Simulation summary

crystal	system	method	remark	ΔH_r at 298 K [eV]
formation of solid molybdenum from MoCl5(g) and 5/8 Si2H6(g) with release of 5/4 SiCl4(g) and 15/8 H2(g)	-	ωB97M-V with measured sublimation enthalpies	this method missed its lab check	-5.26
reaction 5 TiI4(g) + 29/3 SiH3CH3(g) → Ti5Si3(s) + 20/3 SiI3CH3(g) + 13 H2(g) + 3 CH4(g)	-	ωB97M(2) with measured sublimation enthalpies and rev-vdW-DF2's formation energy of the solid	the same calculation in ωB97M-V missed its lab check	-1.06
the reaction Ni(Me-amd)2(g) + 8 N2O(g) → Ni(s) + 4 CO2(g) + 4 HCN(g) + 7 H2(g) + 8 N2(g)	Me-amd: N,N'-dimethylacetamidinate	ωB97M-V with measured sublimation enthalpies	this method missed its lab check	-19.05
reaction WO2Cl2(g) + 3/11 chd(g) → W(s) + 3/11 CO2(g) + 15/11 CO(g) + 2 HCl(g) + 1/11 H2O(g)	chd: 1,3-cyclohexadiene	CCSD(T) with measured sublimation enthalpies	-	2.24
process that consumes Co(CH2CHCH2)(CO)3(g) and 3 HCOOH(g) and evolves 9 CO(g) and 11/2 H2(g) per atom of solid cobalt deposited	-	ωB97M(2) with measured sublimation enthalpies	the same calculation in ωB97M-V missed its lab check	8.12
the reaction Ni(CH2CHCH2)Cp(g) + 5 AlH3(N(CH3)3)(g) → NiAl3(s) + AlH2Cp(g) + AlH2(CH2CHCH2)(g) + 5 N(CH3)3(g) + 11/2 H2(g)	-	ωB97M-V with measured sublimation enthalpies and rev-vdW-DF2's formation energy of the solid	this method missed its lab check	-0.78
reaction 3 Cu(P(CH3)3)Cp(g) + 3/2 [Al(CH3)2Cl]2(g) → Cu3Al(s) + Al(CH3)2Cp(g) + AlCl3(g) + 2 CpH(g) + 3 P(CH3)3(g) + 2 C2H4(g) + H2(g)	-	CCSD(T) with measured sublimation enthalpies and rev-vdW-DF2's formation energy of the solid	-	4.14
reaction 1/2 [RuCl2(CO)3]2(g) + 5/3 Al(C2H5)3(g) → RuAl(s) + 2/3 AlCl3(g) + 5 C2H4(g) + 3 CO(g) + 5/2 H2(g)	-	ωB97M(2) with measured sublimation enthalpies and rev-vdW-DF2's formation energy of the solid	the same calculation in ωB97M-V missed its lab check	3.37
the reaction 1/2 [Al(N(CH3)2)3]2(g) + 1/4 [CuCl]4(g) → Cu(s) + Al(N(CH3)2)2Cl(g) + CH3NCH2(g) + 1/2 H2(g)	-	ωB97M-V with measured sublimation enthalpies	this method missed its lab check	1.32
MoCl4(g) + 10/3 SiH3N(CH3)2(g) → MoSi2(s) + 4/3 SiCl3N(CH3)2(g) + 2 CH3NCH2(g) + 6 H2(g)	-	ωB97M(2) with measured sublimation enthalpies and rev-vdW-DF2's formation energy of the solid	the same calculation in ωB97M-V missed its lab check	-2.95
reaction 5 Ni(CH2CHCH2)Cp(g) + 8 AlI3(g) + 5/2 H2(g) → Ni5Al3(s) + 5 AlCp(g) + 5 C2H2(g) + 12 I2(g) + 5 CH4(g)	-	ωB97M-V with measured sublimation enthalpies and rev-vdW-DF2's formation energy of the solid	this method missed its lab check	22.41
reaction TiI4(g) + 10 SiH2I2(g) → TiSi2(s) + 8 SiHI3(g) + 6 H2(g)	-	ωB97M-V with measured sublimation enthalpies and rev-vdW-DF2's formation energy of the solid	this method missed its lab check	-1.38
reaction TiCpCl3(g) + 2 SiHCl3(g) + 2 H2(g) → TiSi(s) + SiCl4(g) + CpH(g) + 5 HCl(g)	-	ωB97M-V with measured sublimation enthalpies and rev-vdW-DF2's formation energy of the solid	this method missed its lab check	3.90
reaction Rh(hfac)(CO)2(g) + 3/4 Al(CH3)3(g) → Rh(s) + 3/4 Al(hfac)(CH3)2(g) + 1/2 CF3CHO(g) + 1/2 C2H4(g) + 2 CO(g)	hfac: hexafluoroacetylacetonate	ωB97M(2) with measured sublimation enthalpies	the same calculation in ωB97M-V missed its lab check	-0.26
reaction TaH3Cp2(g) + Si2H6(g) → TaSi2(s) + 2 CpH(g) + 7/2 H2(g)	-	CCSD(T) with measured sublimation enthalpies and rev-vdW-DF2's formation energy of the solid	-	-0.92
the reaction 5 MoO2Br2(g) + 18 SiH3N(CH3)2(g) → Mo5Si3(s) + 18 HN(CH3)2(g) + 5 SiBr2(g) + 10 SiO(g) + 18 H2(g)	-	ωB97M-V with measured sublimation enthalpies and rev-vdW-DF2's formation energy of the solid	this method missed its lab check	9.33